Simulation summary

AlBN₂ (P3m1) was studied in GGA-PBEsol, where its volume equals 8 Å³ per atom.

Within GGA-PBEsol, a (0001)-cut slab of LaAu₃ (t ≈ 7 Å, outermost La atoms replaced with Li) is found to have a mean distance to the nearest neighbour of 2.826 Å, a height between the outermost atoms of 4.467 Å and a distance from a replaced site to the nearest atom of the rest of the film of 2.766 Å.